First-principles data

Calculations on 211 MAX phase chromium aluminum carbide with DFT-r2SCAN yield a volume of 11.3 Å³ per atom. With DFT-r2SCAN, we obtain for the (0001) surface plane of pentacopper silicide (#189) a surface energy of 1.41 J/m². With r2SCAN+rVV10, we obtain for Ca$_{3}$GaN$_{3}$ (#176) a density of 3.47 g/cm³, an energy above competing phases of -5 meV/atom and a cohesive energy of 4.45 eV/atom. Calculations on Ti3C2As (P63/mmc) (face: (0 0 1), rich: As) with DFT-r2SCAN yield a surface energy of the lowest termination of (001) at the As-rich limit of 0.85 J/m² and a work function of the lowest termination of (001) at the As-rich limit of 5.60 eV. With r2SCAN+D4, we obtain for HgSbP (#156) a magnetic moment of 0.00 μB per atom. With DFT-r2SCAN, we obtain for Tm$_{3}$Mg$_{2}$Al (#164) a volume of 24.6 Å³ per atom. Calculations on ZnSnSbP (#9) (temperature: 300, carriers: electrons, doping: 19) with AMSET in r2SCAN with spin-orbit coupling yield a mobility of electrons at 300 K by AMSET of 8144 cm²/(V s) and a Seebeck coefficient with 10¹⁹ electrons per cm³ at 300 K by AMSET of -83 μV/K. Calculations on the (021) surface of TaBe (Cmcm) with DFT-r2SCAN yield a surface energy of 3.12 J/m². With DFT-r2SCAN, we obtain for SrCu$_{4}$F$_{12}$ (#204) a magnetic moment of 0.00 μB per atom. With r2SCAN+rVV10, we obtain for the (20-1) surface plane of digallium pentatelluride (#12) a surface energy of 0.15 J/m². With DFT-r2SCAN, we obtain for GaTaF$_{6}$ (#225) a density of 3.26 g/cm³, an energy above competing phases of 50 meV/atom and a cohesive energy of 5.04 eV/atom. With DFT-r2SCAN, we obtain for the (103) surface plane of ErPt$_{2}$Si$_{2}$ (#139) a work function of 4.25 eV. Calculations on a neutral S vacancy in NaLiAs2S4 (P1) (S-rich) with DFT-r2SCAN yield a formation energy of 1.06 eV. With HSE06, as a correction to r2SCAN+rVV10, we obtain for the (110) surface plane of chalcopyrite copper aluminum diselenide an ionisation energy by HSE06 of 5.97 eV and an electron affinity by HSE06 at the most stable face of 3.63 eV. Calculations on Hf4AlC2 (Cmcm) with DFT-r2SCAN yield a bulk modulus of 168 GPa. Calculations on Zn$_{2}$TeSe (#122) with HSE06+D3 yield a calculated band gap of 2.37 eV. In experiments on ZnSe0.5Te0.5 (alloy, F-43m), the band gap is 2.12 eV.